crystal, space group, functional, result
Cu(HSeO3)2·2H2O, P2_1/c, r2SCAN+rVV10, theoretical band gap 1.9 eV
CoIr12Mn3, P4/mmm, r²SCAN, magnetic moment 0.0 μB/atom